{"formula": "ThMgI₂Br₄", "sg": "C2/m", "xc": "r2SCAN+rVV10", "remark": "doubtful: it includes the strain energy of another functional's geometry", "mixing enthalpy with respect to P3̄1m MgThI₆ and P3̄1m MgThBr₆ [meV atom⁻¹]": 3.820}